DFT results

reaction Ru(CH2CHCHCH2)(PhEt)* → Ru(CH2CHCHCH)(PhEt)* + H* on Ru(0001) precovered with 0.6 PhEt per nm², 1.59 nm² cell, PhEt: ethylbenzene by optB88-vdW//rev-vdW-DF2 (remark: the same calculation in rev-vdW-DF2 missed its lab check on clean surfaces' barriers; it binds differently on the clean surface) → transition-state destabilisation relative to the clean surface, both energies referenced to the gas (positive = less stable) 0.28 eV